First-principles data

Q: What does r2SCAN+rVV10+SOC give for RbK₃Zn₂Se₄ (No. 8)?
A: The formation enthalpy is -1.22 eV atom⁻¹.

Q: What does PBEsol+DMFT give for MnFeGa2 (Fm-3m) (on the lattice of MnFeAl2)?
A: The maximum long-time d-shell magnetic moment in the paramagnetic phase is 2.541 μB and the maximum equal-time d-shell moment is 2.935 μB.

Task: estimate the HSE06+BSE result for NaYAs₂O₇ (No. 5).
Answer: exciton binding energy (lowest direct state) 1.190 eV, energy of the first bright exciton 4.711 eV and real part of the complex refractive index at 589 nm with excitonic effects 1.806

Task: estimate the PET-OMAD-S (machine-learned potential) result for YAuS₂ (No. 10).
Answer: volume 22.5 Å3/atom

Task: estimate the SevenNet-l3i5 (machine-learned potential) result for Ca2Cd3Se4Te (Cm) (remark: doubtful: the cell and its end members may not have kept one structure).
Answer: formation energy referenced to the I4/m phases of Ca₅Se₄Te and Cd₅Se₄Te 3.735 meV atom⁻¹

Task: estimate the GGA-PBEsol result for GaSi₃C₃N (No. 6).
Answer: volume 10.5 Å3/atom

Q: What does rSCAN give for Mo₃S₅Te (No. 157) (remark: doubtful: it includes the strain energy of another functional's geometry)?
A: The formation enthalpy is -0.68 eV atom⁻¹.

Q: What does MACE-MPA-0 (machine-learned potential) give for Ba₂La₂O₅ (No. 12) (on the lattice of Ba2Y2O5)?
A: The frequency of the lowest Γ-point optical mode (negative values denote imaginary frequencies) is 93.21 cm⁻¹.

Task: estimate the DD-RSH-CAM+SOC result for BaZnO2 (Cmcm).
Answer: computed E_gap 5.30 eV

Q: What does HSE12 give for Zn₆S₅Se (No. 157)?
A: The computed E_gap is 3.63 eV.

Q: What does GGA-PBEsol give for Ba₄AsSe₂Cl (No. 10)?
A: The volume is 35.0 Å3/atom.

Task: estimate the mBEEF result for Ca2PdInN (P4/mmm).
Answer: density of states N(E) averaged over approximately E_F ± 0.2 eV 0.680 states/eV per atom